Calculated properties

Crystal  Space group  Case  Method  Calculated band gap [eV]
NiTa4  I4/m, #87  on the lattice of Ta4Rh  PBEsol  0.00